DFT results

Crystal & Space group & System & Theory & Result \\
\hline
KRhF$_6$ (potassium rhodium fluoride) & R-3, #148 & (11-20) facet, film 3.7 angstroms in thickness & HSE12s & net spin moment 0.25 μB per atom \\
In$_3$Ga$_2$As$_2$Sb$_3$ & R3m, #160 & (11-20) facet, film 4.4 angstroms in thickness & DFT (PBEsol) & surface energy σ 0.41 J/m^2 \\
MnTe2 & P-3m1 & Fe substituting for Mn, 1 in 9 & PBEsol+DMFT & highest long-lived on-site d-electron moment in the paramagnetic (PM) phase 3.300 μB; maximum short-time (τ = 0) d-shell moment 3.499 μB \\
LaTiSb$_2$ (lanthanum titanium antimonide) & P4/nmm, #129 & - & HSE06 hybrid DFT & DOS within ~0.2 eV of E$_F$ 0.512 states/eV per atom \\